First-principles data

Calculations on the reaction Zr(NMe2)4 → Zr(NMe2)3* + NMe2* (Zr(NMe2)4 = tetrakis(dimethylamido)zirconium) at a full inhibitor layer of (dimethylamino)trimethylsilane (bound by SiMe3(NMe2) → SiC5H14N* + ½ H2; 2.0 per nm²) on clean W(110) (surface cell area 1.48 nm²) with r2SCAN+rVV10 (remark: other bonds change too; the inhibitors move aside, over an unknown barrier) yield a net Bader charge of the reacting W atom at the TS of 0.46 e, a net Bader charge of the reacting Zr atom at the TS of 2.27 e and a net Bader charge of the reacting N atom at the TS of -1.23 e.